Calculations on Al_Sn-Ta_Sn in rutile tin dioxide (charge +1, spin 1/2, about Cs symmetry, nucleus: Sn with 6 O at 2.05 to 2.10 Å, 4.64 Å from the atom with the most spin, mean of 2 alike) with PBEsol on HSE06 geometries yield a Voronoi atomic spin population ρ of -0.001 electrons.
Calculations on the 180° polarization domain wall on the (010) plane of orthorhombic ZrO2 (space group No. 29, Pca2_1) (Pbca-type wall, reversed tetragonal mode, unshifted polar layers, under 0% a-axis and -1.5% b-axis strain) with HSE06 on r2SCAN+rVV10 geometries (remark: not checked against measurements) yield a domain wall energy of -21.8 mJ/m².
Calculations on the recoil ejection of Mo from the surface of initially bare Mo(100), then modified (added S: 1.3 per nm²) (kick along the outward normal to the Mo atom, which has 9 Mo-Mo and 1 Mo-S bonds to the surface and lies 1.42 Å below the highest atom, 0.79 nm² cell at 0 K, one trajectory after a recoil of 7.485 eV) with r2SCAN molecular dynamics yield a ΔE_pot at 14.84 fs of 1.25 eV, a ΔE_pot at 28.18 fs of 2.32 eV, a ΔE_pot at 46.5 fs of 3.41 eV, a ΔE_pot at 67.99 fs of 4.63 eV, a ΔE_pot at 93.04 fs of 5.48 eV and a ΔE_pot at 122.77 fs of 5.85 eV.
With rev-vdW-DF2//r2SCAN+rVV10, we obtain for the etch step (*O)2SiF2 + HF(g) + H2O(g) → (*O)SiF3 + *OH + H2O(g) (HF breaking the Si-O back bond, with H2O as the proton's relay; once the site has reacted with 1 HF) on amorphous SiO2 with a surface concentration of 1.4 free –OH sites/nm² (at the silicon atom that originally has 1.58 and 1.58 Å Si-F bonds and 1.59 and 1.60 Å Si-O bonds, losing the 1.60 Å bond, 1.45 nm² per cell) (remark: not checked against measurements; a better way to the gas may need less; one patch of a glass that a learned potential made; one site of one small amorphous model; the surface is metastable, as it has a lower form) an energy required to desorb the volatile reaction product of 1.06 eV.
With HSE06 on r2SCAN geometries, we obtain for a Zn atom (neighbours O at 1.96, 2.00, 2.01 and 2.06 Å; nearest metal In at 3.00 Å; 5.05 Å from the defect) at an O vacancy holding one H (charge 0; as H on metal; the missing O was bonded to 2 In and 1 Ga; nearest metals Ga at 1.9 Å, In at 2.3 Å, In at 2.4 Å, In at 2.9 Å and Ga at 3.2 Å) in a-InGaZnO4 at a low density of 5.24 g/cm³ (remark: not checked against measurements; a learned potential made the glass; the isotropic part lacks core polarization; this form is never the stable one in HSE06) a ⁶⁷Zn Fermi contact coupling constant of 27.4 MHz, a principal ⁶⁷Zn hyperfine coupling constant of smallest magnitude of 26.2 MHz, an intermediate-magnitude principal value of the ⁶⁷Zn hyperfine tensor of 26.4 MHz and a largest-magnitude principal component of the zinc-67 hyperfine interaction of 29.7 MHz.
Calculations on interstitial Be at the 90° Shockley partial in Si [Fd-3m] (Burgers vector 1/6⟨112⟩, line along ⟨110⟩, glide plane (111), core structure: glide set, with the single-period reconstruction, one defect per 15.4 Å of line) with DFT (r2SCAN) yield a shortest bond length of Be at the dislocation core in the 0 charge state of 2.13 Å, a Löwdin atomic charge of Be at the dislocation core (defect charge state 0) of 1.37 e, a distance from the dislocation core center to the most stable site, q = 0 of 2.7 Å and a ΔV/V (Voronoi) of its most favorable site in the clean core (q = 0) of -0.1 %.
Calculations on Al on Zr's site next to N on O's site in HfZrO4 [Pc] (polar orthorhombic phase, Hf and Zr in alternate (001) planes, charge -1, spin 1/2, on the O site with 1 Hf and 2 Zr at a mean 2.11 Å, about C1 symmetry, nucleus: Al with 5 O at 1.92 to 2.06 Å and 1 N at 1.97 Å, part of the defect, 1.97 Å from the atom with the most spin) with hybrid DFT (HSE06) (remark: the isotropic part lacks core polarization) yield a principal ²⁷Al hyperfine coupling of smallest magnitude of -34.8 MHz, a ²⁷Al principal hyperfine constant Aii (middle in magnitude) of -37.3 MHz and a ²⁷Al principal hyperfine constant Aii (largest in magnitude) of -37.6 MHz.
Calculations on intact adsorbed AlMe2(OiPr) on bare GaAs (110) substrate (at a coverage of 0.74/nm²) with r2SCAN on r2SCAN+rVV10 geometries yield a vacuum-level shift upon adsorption (vs. the adsorbate-free surface) of -0.41 eV.
With r2SCAN on r2SCAN+rVV10 geometries, we obtain for a surface Pt atom (bonded to H and 9 Pt; level with the adsorbate-free surface's top heavy atom; one of 4 alike) beside reacted SiH3(NiPr2) (split into C6H14NSi (on Pt) and 3 × H (on Pt)) on bare Pt(111) (coverage 0.94 per nm²) (remark: other products may be lower) a ground-state Bader charge of Pt of -0.04 e, a Bader charge of Pt with the core hole (hole charge included) of 0.03 e and a spread of initial-state Pt 4f7/2 binding-energy shifts over like sites (maximum minus minimum) of 0.08 eV.
With DD-PBE0 on HSE06 geometries, we obtain for Nb_Hf-H_i in m-hafnium oxide (charge +1, spin 1/2, about C1 symmetry, nucleus: Hf with 7 O at 2.04 to 2.24 Å, 3.38 Å from the atom with the most spin) a Voronoi atomic spin population ρ of 0.006 electrons.
Calculations on an O atom (bonded to 2 In and 1 Ga; 2.86 Å from the defect) at interstitial H (charge +1; as a hydroxyl; nearest metals Ga at 2.2 Å, Ga at 2.5 Å, In at 2.7 Å, In at 2.8 Å and Ga at 2.8 Å) in In-Ga-O in the amorphous phase (In:Ga at. ratio 2:1) with DFT (r2SCAN) (remark: not checked against measurements; a learned potential made the glass; without the cell's charged background, about 0.2 eV higher per unit of positive charge; with the core hole its sign may differ) yield an O 1s binding energy shift without final-state effects, relative to the O average in the defect-free film of -0.01 eV and an initial-state chemical shift of the O 1s XPS binding energy from the same atom's defect-free value of -0.05 eV.
With r2SCAN+rVV10//rev-vdW-DF2, we obtain for the reaction Ru(CH2CHCHCH2)(PhEt)* → Ru(CH2CHCHCH)(PhEt)* + H* on Ru(10-15) precovered with 5.9 CO per nm² (1.69 nm² cell, PhEt: ethylbenzene) (remark: the same calculation in rev-vdW-DF2 missed its lab check on clean surfaces' barriers; any barrier to entering the layer is left out) an ETS − E(gas-phase reactant) of -3.95 eV.
With PBEsol ΔSCF on r2SCAN geometries, we obtain for an O atom (bonded to 1 Si at 1.58 Å and 1 La at 2.25 Å with an angle of 110°; bonded to the added La; 3.5 Å into the amorphous SiO2 from the electrode's outer plane) at La on Si's site (2.8 Å into the amorphous SiO2 from the electrode's outer plane) in a stack of Ru(0001)/a-SiO2/Ru(0001) stack with 1.1 extra O atoms per nm² (remark: atoms' shifts narrowly missed their lab check; one small model of the interface; the oxide's binding energies are probably too high) an O 1s CEBE (zero at EF, scale calibrated to one measured line) of 530.23 eV.
With DFT (r2SCAN), we obtain for a Zn atom (bonded to 4 O; 3.81 Å from the defect) at an O vacancy holding two H (charge 0; as two H on metals; the missing O was bonded to 4 In; nearest metals In at 2.2 Å, In at 2.3 Å, In at 2.4 Å, In at 2.8 Å and Zn at 3.0 Å) in non-crystalline In–Ga–Zn oxide with [In]:[Ga]:[Zn] = 2:1:3 (remark: not checked against measurements; a learned potential made the glass; with the core hole its sign may differ) a Zn 1s binding energy shift without final-state effects, relative to the Zn average in the defect-free film of 0.16 eV and an initial-state chemical shift of the Zn 1s XPS binding energy from the same atom's defect-free value of 0.20 eV.
With r2SCAN ΔSCF on r2SCAN+rVV10 geometries, we obtain for a C atom (bonded to 2 H and 2 C) of intact adsorbed EtCOOH on hydroxyl-covered anatase TiO2(001) with a terminal OH density of 4.7 × 10¹⁴ cm⁻² (at a coverage of 0.78/nm²) (remark: not checked against measurements; the real surface's full reconstruction is left out) a core-level C 1s binding-energy shift (relative to C bonded to 2 H and 2 C in gaseous EtCOOH) of -0.51 eV, an initial-state part of the C 1s shift (relative to C bonded to 2 H and 2 C in gaseous EtCOOH) of 0.74 eV and a final-state (screening) part of the C 1s shift (relative to C bonded to 2 H and 2 C in gaseous EtCOOH) of -1.25 eV.
With DD-PBE0 on HSE06 geometries, we obtain for the point defect Tc_Al in α-alumina (+3 charge state, S = 1/2, symmetry close to C1) a total aluminum spin population of 0.02 electrons, a total oxygen spin population of 0.20 electrons and a total technetium spin population of 0.78 electrons.
With LAK on r2SCAN geometries, we obtain for an O atom (bonded to 2 In and 1 Ga; 3.43 Å from the defect) at an O vacancy holding two H (charge 0; as two H on metals; the missing O was bonded to 1 In and 2 Ga; nearest metals Ga at 2.0 Å, Ga at 2.2 Å, In at 2.3 Å, Ga at 2.8 Å and Ga at 3.5 Å) in In-Ga-O in the amorphous phase (In:Ga at. ratio 1:2) (remark: such values missed their lab check; a learned potential made the glass) a C_Q (e²qQ/h) of ¹⁷O of 4.44 MHz.
Calculations on the reaction Cu* + I* + 2 pyridine(g) → Cu vacancy + CuI(py)2(g) (py = pyridine) at a top Cu atom (originally bonded to 3 I) on CuI(110) (surface unit cell of 1.52 nm²) with RPBE//r2SCAN+rVV10 (remark: not checked against measurements; includes a rearrangement of the surface; the vacancy's form may be peculiar to r2SCAN+rVV10) yield an overall reaction energy, normalized per atom removed of 0.08 eV.
Calculations on the surface reaction hfac(ads) + NH3(ads) → Hhfac(ads) + NH2(ads) on Ir(100) (Hhfac: hexafluoroacetylacetone (enol), hfac: hexafluoroacetylacetonate) with harmonic transition-state theory on optB88-vdW//rev-vdW-DF2 (remark: the same calculation in rev-vdW-DF2 missed its lab check on barriers; a lower minimum lies just before the saddle) yield a log10(kf/s⁻¹) at 200 °C, per site at unit coverages of 2.8, a log10(kf/s⁻¹) at 300 °C, per site at unit coverages of 4.4 and a log10(kf/s⁻¹) at 400 °C, per site at unit coverages of 5.5.
Calculations on the gas-phase dissociative ionization e⁻ + Sb(NEtMe)2(OH) → Sb(NEtMe)2⁺ + OH + 2 e⁻ with B2GP-PLYP-D3(BJ)//ωB97X-D3(BJ) (remark: not checked against measurements) yield a 0 K thermochemical threshold energy of 9.41 eV.
With ωB97M-V//ωB97X-D3(BJ), we obtain for the reactant complex for gas-phase oxidative addition of NH3 to Mo(CH2CHCHCH2)2 to give MoH(CH2CHCHCH2)2(NH2) (triplet state) (remark: not checked against measurements) an enthalpy change from the free reactants at 298 K of -88.5 kJ/mol.
Calculations on a shorted metal-ferroelectric-metal structure of Pca2_1 ZrO2(001) with W(110) as top and bottom electrodes (8 cation planes thick, bcc W strained to fit the film, abrupt single-domain model, polarization counted from cubic fluorite, with 1/2 O removed for each outermost cation at its top interface, polarized toward the top interface) with PBEsol on r2SCAN+rVV10 geometries (remark: not checked against measurements; includes any change in the interface's reconstruction) yield an O extraction energy from the stoichiometric interface (μO from O2 at 0 K, no correction applied) of 4.43 eV per O removed.
Calculations on F on O's site next to a vacancy of Ga in β-Ga2O3 [C2/m] (on the Ga site with 4 O neighbours at a mean 1.84 Å and the O site with 3 Ga neighbours at a mean 1.91 Å, net spin 1 μB at charge -1 and 0 μB at charge -2, in a metastable form at charge -2) with DD-r2SCAN (remark: the host also self-traps holes; such values missed their lab check) yield an emission FWHM at 0 K for hole capture in charge state -2 of 0.58 eV.
Calculations on SiCl2F2 adsorbed on Co/Si-terminated CoSi2(110) with detailed balance with unit sticking on r2SCAN+rVV10//rev-vdW-DF2 (remark: the same calculation in rev-vdW-DF2 missed its lab check on binding energies) yield a log10 of the thermal desorption rate constant k_des in s⁻¹ at 200 °C of 12.1, a log10 of the thermal desorption rate constant k_des in s⁻¹ at 300 °C of 12.7 and a log10 of the thermal desorption rate constant k_des in s⁻¹ at 400 °C of 13.1.
Calculations on SiH3N(CH3)2* → SiH2N(CH3)2* + H* on Mo-precovered, Si-terminated tetragonal MoSi2(112) (19.4 Mo/nm²) (1.24 nm² surface supercell) with RPBE//rev-vdW-DF2 (remark: the surface itself rearranges; the layer rearranges into a lower form than its reference; the barrier may be far too high, as the top wasn't joined to the reactant; no saddle, as the path falls straight to the products; further bonds break past the saddle) yield a barrier along the proposed path, relative to the gas-phase reactant of -2.02 eV.
Calculations on SiFI2* → SiI2* + F* on the Ni/Si-terminated NiSi(010) surface (lattice parameters b < a < c) with rev-vdW-DF2 (remark: not checked against measurements) yield a surface reaction energy ΔE, each adsorbate in its own cell of -0.73 eV.
Calculations on F_O-Sr_La in hexagonal lanthanum oxide (minimum-energy configuration at every charge state) with hybrid DFT (HSE06) (remark: the pair may not be bound; its two charges lie on unlike sites or axes; not checked against measurements) yield a (0/−2) charge transition level above the VBM of 5.17 eV, a ∂(ε(0/-2) − E_VBM)/∂P of 12 meV/GPa and a pressure coefficient of EC − ε(0/-2) of -7 meV/GPa.
Calculations on Pca2₁ HfO2 with Al on 12.5% and Mo on 6.25% of the cation sites (zero external stress, one Hf26Al4Mo2O64 SQS supercell, one domain, index 1 for the long axis and 3 for the polar axis, pointing along P relative to fluorite) with r2SCAN+rVV10 (remark: not checked against measurements) yield a C44 of 76 GPa, a C55 of 50 GPa and a C66 of 94 GPa.
Calculations on a C atom (bonded to 3 H and O; one of 4 alike) of intact adsorbed Ti(OMe)4 on bare Rh(111) (coverage 1.01 per nm²) with r2SCAN ΔSCF on r2SCAN+rVV10 geometries (remark: its lab check passed, but had no case like this) yield a binding energy of the C 1s photoemission line (zero at the Fermi level, calibrated using one measured line) of 285.47 eV.
Calculations on interstitial oxygen near the interface between SiO2 and Si(111) (0.6 Å inside the Si at interface 1, bonds to 2 Si in the 0 charge state and to 2 Si in the -2 charge state, Fermi level at Si VBM, against molecular O2) with hybrid DFT (HSE06) (remark: one site in one model; its rebonding leaves an atom further out short of a bond; not checked against measurements) yield a formation energy of the defect with charge q = -1 of -0.14 eV.
With DFT (r2SCAN), we obtain for interstitial H near the interface of ZrO2/SiO2 on Si(001) (0.3 Å into the amorphous SiO2 from interface 4, the lower (001) face of Si against SiO2, bonded to 1 O at charge +1, bonded to 1 Si at charge -1) (remark: one site in one model; its depth differs with its charge; the same calculation in HSE06 missed its lab check) an effective Hubbard correlation energy U of the defect at charge 0 of -1.19 eV.
With LAK on r2SCAN geometries, we obtain for a Zn atom (bonded to 3 O and 1 H; to 4 O without the defect; 1.72 Å from the defect) at interstitial H (charge -1; as H on metal; nearest metals Zn at 1.6 Å, Zn at 1.7 Å, Zn at 2.8 Å, Zn at 2.8 Å and Ga at 2.9 Å) in non-crystalline In–Ga–Zn oxide with [In]:[Ga]:[Zn] = 1:3:6 (remark: such values missed their lab check; a learned potential made the glass; usually not the lowest form at this charge; includes a lasting rearrangement of the glass; the sign means little, as η is near 1) a ⁶⁷Zn quadrupolar coupling constant C_Q of -14.7 MHz.